DFT results

* OsWNb₃ (R3̄m), (112̄0) facet: r²SCAN surface energy 2.87 J/m²